Relaxed structures from a DFT study of these cases:
- a 2-atom Mn cluster on Ru(0001), with a full layer of H in fcc hollows
- a single Mn adatom on Ru(0001), with a full layer of H in fcc hollows
- a 3-atom Mn cluster on Ru(0001), with a full layer of H in fcc hollows
- a 4-atom Mn cluster on Ru(0001), with a full layer of H in fcc hollows
- a 5-atom Mn cluster on Ru(0001), with a full layer of H in fcc hollows
- a 6-atom Mn cluster on Ru(0001), with a full layer of H in fcc hollows

They can include metastable forms and reference structures, such as a clean host or a free molecule. Learned potentials proposed many of the starting structures, and made any amorphous part.

A slab (H16Mn6Ru64, net moment 0.1 μB), relaxed in r2SCAN+rVV10 with the first 32 atoms held:
86
Lattice="10.788 0 0 -5.394 9.3427 0 0 0 25.9" pbc="T T F"
Ru -0.002 1.559 2
Ru 2.695 1.559 2
Ru 5.392 1.559 2
Ru 8.089 1.559 2
Ru -1.35 3.894 2
Ru 1.347 3.894 2
Ru 4.044 3.894 2
Ru 6.741 3.894 2
Ru -2.699 6.23 2
Ru -0.002 6.23 2
Ru 2.695 6.23 2
Ru 5.392 6.23 2
Ru -4.047 8.566 2
Ru -1.35 8.566 2
Ru 1.347 8.566 2
Ru 4.044 8.566 2
Ru 1.347 0.78 4.126
Ru 4.044 0.78 4.126
Ru 6.741 0.78 4.126
Ru 9.438 0.78 4.126
Ru -0.002 3.116 4.126
Ru 2.695 3.116 4.126
Ru 5.392 3.116 4.126
Ru 8.089 3.116 4.126
Ru -1.35 5.452 4.126
Ru 1.347 5.452 4.126
Ru 4.044 5.452 4.126
Ru 6.741 5.452 4.126
Ru -2.699 7.787 4.126
Ru -0.002 7.787 4.126
Ru 2.695 7.787 4.126
Ru 5.392 7.787 4.126
Ru 0.008 1.552 6.211
Ru 2.695 1.561 6.238
Ru 5.394 1.559 6.225
Ru 8.083 1.56 6.232
Ru -1.354 3.899 6.238
Ru 1.354 3.896 6.215
Ru 4.04 3.894 6.238
Ru 6.739 3.893 6.219
Ru -2.701 6.23 6.214
Ru 0.002 6.231 6.234
Ru 2.701 6.231 6.217
Ru 5.39 6.233 6.235
Ru -4.05 8.569 6.239
Ru -1.351 8.566 6.228
Ru 1.348 8.564 6.233
Ru 4.047 8.561 6.21
Ru 4.063 0.768 8.327
Ru 9.451 0.772 8.295
Ru 0.018 3.1 8.315
Ru 5.387 3.12 8.33
Ru 4.067 5.442 8.332
Ru 6.728 5.455 8.331
Ru -2.693 7.778 8.322
Ru 1.353 0.778 8.429
Ru 6.724 0.765 8.404
Ru 2.705 3.099 8.406
Ru 8.046 3.138 8.404
Ru -1.392 5.468 8.394
Ru 1.383 5.455 8.366
Ru -0.022 7.8 8.382
Ru 2.711 7.8 8.37
Ru 5.407 7.785 8.382
H 9.418 2.323 9.327
H -0.016 4.659 9.312
H 6.663 2.313 9.441
H 4.058 2.353 9.385
H 2.763 4.665 9.436
H 5.395 4.68 9.388
H 8.047 4.72 9.448
H 1.376 7.035 9.404
H 4.049 6.975 9.436
H 6.726 6.99 9.384
H -1.355 7.09 9.441
H -2.68 9.327 9.365
H -0.012 9.334 9.421
H -4.931 9.104 9.648
H 2.232 9.064 9.624
H 1.814 2.057 9.675
Mn 4.062 8.603 10.538
Mn 8.039 1.449 10.588
Mn 0.01 1.555 10.565
Mn -1.387 3.857 10.631
Mn 1.397 3.857 10.592
Mn 0.018 6.204 10.595

A slab (H16Mn6Ru64, net moment 1.2 μB), relaxed in r2SCAN+rVV10 with the first 32 atoms held:
86
Lattice="10.788 0 0 -5.394 9.3427 0 0 0 25.9" pbc="T T F"
Ru -0.002 1.559 2
Ru 2.695 1.559 2
Ru 5.392 1.559 2
Ru 8.089 1.559 2
Ru -1.35 3.894 2
Ru 1.347 3.894 2
Ru 4.044 3.894 2
Ru 6.741 3.894 2
Ru -2.699 6.23 2
Ru -0.002 6.23 2
Ru 2.695 6.23 2
Ru 5.392 6.23 2
Ru -4.047 8.566 2
Ru -1.35 8.566 2
Ru 1.347 8.566 2
Ru 4.044 8.566 2
Ru 1.347 0.78 4.126
Ru 4.044 0.78 4.126
Ru 6.741 0.78 4.126
Ru 9.438 0.78 4.126
Ru -0.002 3.116 4.126
Ru 2.695 3.116 4.126
Ru 5.392 3.116 4.126
Ru 8.089 3.116 4.126
Ru -1.35 5.452 4.126
Ru 1.347 5.452 4.126
Ru 4.044 5.452 4.126
Ru 6.741 5.452 4.126
Ru -2.699 7.787 4.126
Ru -0.002 7.787 4.126
Ru 2.695 7.787 4.126
Ru 5.392 7.787 4.126
Ru -0.003 1.558 6.242
Ru 2.691 1.554 6.233
Ru 5.394 1.552 6.229
Ru 8.095 1.563 6.237
Ru -1.349 3.886 6.213
Ru 1.341 3.892 6.233
Ru 4.042 3.893 6.237
Ru 6.745 3.891 6.232
Ru -2.704 6.227 6.214
Ru 0.008 6.232 6.221
Ru 2.69 6.234 6.229
Ru 5.391 6.235 6.232
Ru -4.054 8.571 6.213
Ru -1.344 8.573 6.221
Ru 1.349 8.567 6.215
Ru 4.05 8.569 6.237
Ru 6.756 0.782 8.33
Ru 9.415 0.767 8.338
Ru 2.716 3.128 8.322
Ru 5.371 3.108 8.324
Ru -1.351 5.439 8.298
Ru 4.026 5.437 8.324
Ru -2.71 7.794 8.298
Ru 2.705 7.8 8.33
Ru 1.362 0.77 8.406
Ru 4.033 0.794 8.407
Ru -0.003 3.135 8.406
Ru 8.08 3.124 8.396
Ru 1.355 5.435 8.405
Ru 6.7 5.428 8.38
Ru 0.049 7.817 8.382
Ru 5.394 7.775 8.396
H -0.007 0.012 9.447
H 8.088 0.001 9.399
H 5.422 0.062 9.431
H -1.345 2.329 9.448
H 1.267 2.291 9.389
H 4.078 2.339 9.393
H 6.765 2.311 9.374
H 5.336 4.64 9.368
H 2.714 4.701 9.393
H -1.317 7.027 9.351
H 1.414 7.007 9.429
H 4.033 7.043 9.374
H 7.595 4.373 9.648
H 6.233 6.728 9.647
H 2.682 0.586 9.67
H 0.497 4.366 9.671
Mn -2.753 6.203 10.38
Mn -1.381 4.007 10.559
Mn 0.053 6.174 10.568
Mn -3.97 8.485 10.558
Mn -1.374 8.636 10.57
Mn -1.747 6.756 12.471

A slab (H16Mn6Ru64, net moment 0.6 μB), relaxed in r2SCAN+rVV10 with the first 32 atoms held:
86
Lattice="10.788 0 0 -5.394 9.3427 0 0 0 25.9" pbc="T T F"
Ru -0.002 1.559 2
Ru 2.695 1.559 2
Ru 5.392 1.559 2
Ru 8.089 1.559 2
Ru -1.35 3.894 2
Ru 1.347 3.894 2
Ru 4.044 3.894 2
Ru 6.741 3.894 2
Ru -2.699 6.23 2
Ru -0.002 6.23 2
Ru 2.695 6.23 2
Ru 5.392 6.23 2
Ru -4.047 8.566 2
Ru -1.35 8.566 2
Ru 1.347 8.566 2
Ru 4.044 8.566 2
Ru 1.347 0.78 4.126
Ru 4.044 0.78 4.126
Ru 6.741 0.78 4.126
Ru 9.438 0.78 4.126
Ru -0.002 3.116 4.126
Ru 2.695 3.116 4.126
Ru 5.392 3.116 4.126
Ru 8.089 3.116 4.126
Ru -1.35 5.452 4.126
Ru 1.347 5.452 4.126
Ru 4.044 5.452 4.126
Ru 6.741 5.452 4.126
Ru -2.699 7.787 4.126
Ru -0.002 7.787 4.126
Ru 2.695 7.787 4.126
Ru 5.392 7.787 4.126
Ru 0.004 1.562 6.22
Ru 2.697 1.563 6.231
Ru 5.394 1.562 6.225
Ru 8.087 1.562 6.22
Ru -1.346 3.9 6.229
Ru 1.347 3.89 6.23
Ru 4.048 3.889 6.24
Ru 6.738 3.894 6.234
Ru -2.69 6.23 6.239
Ru -0.007 6.231 6.222
Ru 2.704 6.229 6.219
Ru 5.396 6.231 6.233
Ru -4.048 8.567 6.225
Ru -1.348 8.567 6.232
Ru 1.349 8.57 6.227
Ru 4.039 8.561 6.229
Ru 1.32 0.784 8.332
Ru 9.471 0.768 8.315
Ru 8.146 3.131 8.334
Ru 1.341 5.492 8.315
Ru 4.054 5.487 8.328
Ru 0.013 7.755 8.344
Ru 2.709 7.759 8.327
Ru 5.372 7.799 8.332
Ru 4.034 0.784 8.368
Ru 6.768 0.802 8.382
Ru -0.042 3.104 8.367
Ru 2.694 3.12 8.392
Ru 5.392 3.105 8.409
Ru -1.312 5.444 8.365
Ru 6.753 5.47 8.378
Ru -2.709 7.775 8.368
H -0.026 0.045 9.407
H 2.681 0.051 9.398
H 1.333 2.334 9.423
H 4.008 2.337 9.426
H 2.759 4.668 9.411
H 5.333 4.664 9.426
H 1.265 6.958 9.43
H 4.046 7.003 9.409
H 6.725 7.029 9.425
H 0.06 9.337 9.393
H 2.65 9.281 9.407
H 6.314 2.05 9.653
Mn 8.224 1.549 10.423
Mn 6.786 3.856 10.445
Mn 1.234 4.083 10.432
Mn -2.576 6.276 10.507
Mn -1.279 8.491 10.457
Mn -1.351 3.926 10.575
H 7.94 4.778 11.497
H 9.108 2.483 11.575
H 0.011 4.319 11.66
H -1.946 7.46 11.713

A slab (H16Mn6Ru64, net moment 0.9 μB), relaxed in RPBE with the first 32 atoms held:
86
Lattice="10.788 0 0 -5.394 9.3427 0 0 0 25.9" pbc="T T F"
Ru -0.002 1.559 2
Ru 2.695 1.559 2
Ru 5.392 1.559 2
Ru 8.089 1.559 2
Ru -1.35 3.894 2
Ru 1.347 3.894 2
Ru 4.044 3.894 2
Ru 6.741 3.894 2
Ru -2.699 6.23 2
Ru -0.002 6.23 2
Ru 2.695 6.23 2
Ru 5.392 6.23 2
Ru -4.047 8.566 2
Ru -1.35 8.566 2
Ru 1.347 8.566 2
Ru 4.044 8.566 2
Ru 1.347 0.78 4.126
Ru 4.044 0.78 4.126
Ru 6.741 0.78 4.126
Ru 9.438 0.78 4.126
Ru -0.002 3.116 4.126
Ru 2.695 3.116 4.126
Ru 5.392 3.116 4.126
Ru 8.089 3.116 4.126
Ru -1.35 5.452 4.126
Ru 1.347 5.452 4.126
Ru 4.044 5.452 4.126
Ru 6.741 5.452 4.126
Ru -2.699 7.787 4.126
Ru -0.002 7.787 4.126
Ru 2.695 7.787 4.126
Ru 5.392 7.787 4.126
Ru -0.001 1.558 6.292
Ru 2.696 1.559 6.272
Ru 5.392 1.557 6.279
Ru 8.09 1.56 6.277
Ru -1.35 3.893 6.284
Ru 1.344 3.887 6.262
Ru 4.044 3.893 6.281
Ru 6.74 3.893 6.279
Ru -2.694 6.231 6.284
Ru -0.01 6.231 6.267
Ru 2.706 6.228 6.276
Ru 5.395 6.23 6.273
Ru -4.052 8.566 6.284
Ru -1.348 8.565 6.264
Ru 1.344 8.572 6.281
Ru 4.049 8.569 6.259
Ru 1.367 0.765 8.423
Ru 4.024 0.769 8.418
Ru 8.074 3.124 8.406
Ru 1.339 5.443 8.388
Ru 6.758 5.448 8.415
Ru -2.705 7.797 8.422
Ru 2.705 7.786 8.401
Ru 6.757 0.795 8.506
Ru 9.422 0.779 8.482
Ru -0.019 3.123 8.499
Ru 2.684 3.076 8.475
Ru 5.409 3.115 8.49
Ru -1.346 5.438 8.527
Ru 4.081 5.483 8.502
Ru -0.044 7.799 8.481
Ru 5.395 7.781 8.493
H -1.294 2.305 9.507
H 6.682 2.34 9.532
H -2.711 4.712 9.502
H 2.664 4.72 9.483
H -4.029 7.03 9.489
H 1.366 7.029 9.465
H -2.693 9.34 9.508
H 0.023 0.016 9.555
H 5.368 0.06 9.553
H 1.291 2.3 9.568
H 4.123 2.276 9.551
H 5.509 4.575 9.578
H -1.402 6.973 9.578
H 8.076 0.601 9.813
H 4.535 6.772 9.815
H -0.509 4.439 9.854
Mn 3.95 8.52 10.618
Mn 1.278 3.933 10.669
Mn 3.957 3.903 10.684
Mn 0.098 6.208 10.69
Mn 2.757 6.258 10.728
Mn 1.394 8.612 10.681

A slab (H16Mn6Ru64, net moment 0.7 μB), relaxed in PBEsol with the first 32 atoms held:
86
Lattice="10.788 0 0 -5.394 9.3427 0 0 0 25.9" pbc="T T F"
Ru -0.002 1.559 2
Ru 2.695 1.559 2
Ru 5.392 1.559 2
Ru 8.089 1.559 2
Ru -1.35 3.894 2
Ru 1.347 3.894 2
Ru 4.044 3.894 2
Ru 6.741 3.894 2
Ru -2.699 6.23 2
Ru -0.002 6.23 2
Ru 2.695 6.23 2
Ru 5.392 6.23 2
Ru -4.047 8.566 2
Ru -1.35 8.566 2
Ru 1.347 8.566 2
Ru 4.044 8.566 2
Ru 1.347 0.78 4.126
Ru 4.044 0.78 4.126
Ru 6.741 0.78 4.126
Ru 9.438 0.78 4.126
Ru -0.002 3.116 4.126
Ru 2.695 3.116 4.126
Ru 5.392 3.116 4.126
Ru 8.089 3.116 4.126
Ru -1.35 5.452 4.126
Ru 1.347 5.452 4.126
Ru 4.044 5.452 4.126
Ru 6.741 5.452 4.126
Ru -2.699 7.787 4.126
Ru -0.002 7.787 4.126
Ru 2.695 7.787 4.126
Ru 5.392 7.787 4.126
Ru 0 1.556 6.24
Ru 2.694 1.558 6.223
Ru 5.391 1.557 6.229
Ru 8.09 1.561 6.227
Ru -1.352 3.892 6.232
Ru 1.345 3.881 6.209
Ru 4.045 3.89 6.227
Ru 6.741 3.893 6.227
Ru -2.695 6.233 6.23
Ru -0.016 6.235 6.208
Ru 2.706 6.225 6.208
Ru 5.4 6.233 6.221
Ru -4.05 8.567 6.232
Ru -1.351 8.566 6.215
Ru 1.338 8.574 6.221
Ru 4.054 8.573 6.203
Ru 1.367 0.763 8.331
Ru 4.021 0.767 8.326
Ru 8.075 3.121 8.317
Ru 1.332 5.445 8.27
Ru 6.759 5.448 8.32
Ru -2.705 7.799 8.327
Ru 2.709 7.786 8.283
Ru 6.755 0.796 8.389
Ru 9.421 0.777 8.377
Ru -0.021 3.121 8.387
Ru 2.682 3.067 8.375
Ru 5.408 3.117 8.382
Ru -1.343 5.44 8.404
Ru 4.094 5.485 8.367
Ru -0.05 7.8 8.369
Ru 5.396 7.779 8.379
H 2.662 4.743 9.318
H 1.381 7.029 9.32
H 0 0.009 9.438
H 5.379 0.058 9.431
H -1.312 2.312 9.384
H 1.283 2.307 9.45
H 4.119 2.291 9.439
H 6.698 2.339 9.405
H -2.703 4.705 9.377
H -4.032 7.022 9.37
H -2.695 9.338 9.398
H 5.527 4.571 9.467
H -1.383 6.968 9.457
H 8.093 0.568 9.71
H -0.5 4.458 9.734
H 4.547 6.771 9.72
Mn 1.305 4.01 10.433
Mn 3.912 3.979 10.442
Mn 3.877 8.446 10.384
Mn 1.433 8.549 10.437
Mn 0.182 6.192 10.456
Mn 2.762 6.26 10.46

A slab (H16Mn6Ru64, net moment 1.9 μB), relaxed in RPBE with the first 32 atoms held:
86
Lattice="10.788 0 0 -5.394 9.3427 0 0 0 25.9" pbc="T T F"
Ru -0.002 1.559 2
Ru 2.695 1.559 2
Ru 5.392 1.559 2
Ru 8.089 1.559 2
Ru -1.35 3.894 2
Ru 1.347 3.894 2
Ru 4.044 3.894 2
Ru 6.741 3.894 2
Ru -2.699 6.23 2
Ru -0.002 6.23 2
Ru 2.695 6.23 2
Ru 5.392 6.23 2
Ru -4.047 8.566 2
Ru -1.35 8.566 2
Ru 1.347 8.566 2
Ru 4.044 8.566 2
Ru 1.347 0.78 4.126
Ru 4.044 0.78 4.126
Ru 6.741 0.78 4.126
Ru 9.438 0.78 4.126
Ru -0.002 3.116 4.126
Ru 2.695 3.116 4.126
Ru 5.392 3.116 4.126
Ru 8.089 3.116 4.126
Ru -1.35 5.452 4.126
Ru 1.347 5.452 4.126
Ru 4.044 5.452 4.126
Ru 6.741 5.452 4.126
Ru -2.699 7.787 4.126
Ru -0.002 7.787 4.126
Ru 2.695 7.787 4.126
Ru 5.392 7.787 4.126
Ru -0.002 1.559 6.294
Ru 2.691 1.555 6.285
Ru 5.392 1.553 6.277
Ru 8.092 1.565 6.293
Ru -1.349 3.886 6.256
Ru 1.341 3.893 6.285
Ru 4.041 3.893 6.286
Ru 6.743 3.891 6.284
Ru -2.704 6.227 6.259
Ru 0.007 6.232 6.27
Ru 2.69 6.233 6.277
Ru 5.391 6.234 6.284
Ru -4.054 8.571 6.256
Ru -1.344 8.573 6.27
Ru 1.349 8.567 6.262
Ru 4.05 8.565 6.293
Ru 6.75 0.781 8.423
Ru 9.418 0.769 8.431
Ru 2.712 3.126 8.413
Ru 5.373 3.108 8.415
Ru -1.357 5.439 8.381
Ru 4.027 5.439 8.415
Ru -2.713 7.788 8.381
Ru 2.701 7.795 8.423
Ru 1.357 0.77 8.506
Ru 4.035 0.792 8.517
Ru -0.005 3.13 8.507
Ru 8.08 3.121 8.497
Ru 1.353 5.438 8.516
Ru 6.711 5.435 8.484
Ru 0.047 7.815 8.474
Ru 5.392 7.777 8.497
H 8.087 0 9.503
H 1.273 2.295 9.51
H 4.075 2.341 9.507
H 6.76 2.317 9.49
H 5.336 4.64 9.477
H 2.714 4.698 9.507
H -1.328 7.022 9.508
H 4.036 7.035 9.491
H 10.784 0.004 9.576
H 5.397 0.063 9.573
H 9.438 2.335 9.577
H 1.402 6.983 9.573
H 2.696 0.561 9.825
H 0.482 4.393 9.826
H 7.61 4.43 9.822
H 6.291 6.714 9.823
Mn -2.71 6.225 10.498
Mn -1.395 4.051 10.649
Mn -3.934 8.449 10.648
Mn -0.035 6.166 10.657
Mn -1.422 8.569 10.66
Mn -1.777 6.752 12.576

A slab (H16Mn6Ru64, net moment 2.3 μB), relaxed in PBEsol with the first 32 atoms held:
86
Lattice="10.788 0 0 -5.394 9.3427 0 0 0 25.9" pbc="T T F"
Ru -0.002 1.559 2
Ru 2.695 1.559 2
Ru 5.392 1.559 2
Ru 8.089 1.559 2
Ru -1.35 3.894 2
Ru 1.347 3.894 2
Ru 4.044 3.894 2
Ru 6.741 3.894 2
Ru -2.699 6.23 2
Ru -0.002 6.23 2
Ru 2.695 6.23 2
Ru 5.392 6.23 2
Ru -4.047 8.566 2
Ru -1.35 8.566 2
Ru 1.347 8.566 2
Ru 4.044 8.566 2
Ru 1.347 0.78 4.126
Ru 4.044 0.78 4.126
Ru 6.741 0.78 4.126
Ru 9.438 0.78 4.126
Ru -0.002 3.116 4.126
Ru 2.695 3.116 4.126
Ru 5.392 3.116 4.126
Ru 8.089 3.116 4.126
Ru -1.35 5.452 4.126
Ru 1.347 5.452 4.126
Ru 4.044 5.452 4.126
Ru 6.741 5.452 4.126
Ru -2.699 7.787 4.126
Ru -0.002 7.787 4.126
Ru 2.695 7.787 4.126
Ru 5.392 7.787 4.126
Ru -0.002 1.559 6.242
Ru 2.691 1.557 6.234
Ru 5.392 1.555 6.226
Ru 8.091 1.564 6.244
Ru -1.35 3.881 6.201
Ru 1.343 3.891 6.234
Ru 4.039 3.892 6.228
Ru 6.74 3.888 6.232
Ru -2.708 6.225 6.197
Ru 0.011 6.234 6.213
Ru 2.692 6.232 6.227
Ru 5.386 6.233 6.232
Ru -4.059 8.573 6.201
Ru -1.341 8.575 6.213
Ru 1.353 8.569 6.212
Ru 4.049 8.564 6.244
Ru 6.753 0.779 8.329
Ru 9.417 0.768 8.341
Ru 2.711 3.125 8.321
Ru 5.373 3.111 8.318
Ru -1.361 5.433 8.257
Ru 4.03 5.438 8.318
Ru -2.72 7.787 8.257
Ru 2.7 7.798 8.329
Ru 1.356 0.766 8.394
Ru 4.038 0.789 8.397
Ru -0.01 3.131 8.394
Ru 8.081 3.119 8.374
Ru 1.351 5.442 8.396
Ru 6.709 5.433 8.36
Ru 0.047 7.815 8.354
Ru 5.391 7.779 8.374
H 8.087 0.001 9.392
H 1.302 2.311 9.377
H 4.063 2.337 9.384
H 6.746 2.336 9.368
H 5.346 4.646 9.361
H 2.704 4.69 9.384
H -1.341 7.015 9.363
H 4.045 7.014 9.368
H 0.016 0 9.459
H 5.369 0.052 9.46
H -1.343 2.353 9.459
H 1.378 6.963 9.46
H 2.715 0.521 9.72
H 0.458 4.431 9.72
H 7.616 4.525 9.769
H 6.376 6.672 9.77
Mn -2.692 6.234 10.291
Mn -1.401 4.133 10.421
Mn -0.126 6.154 10.425
Mn -3.866 8.401 10.421
Mn -1.477 8.498 10.426
Mn -1.785 6.756 12.244
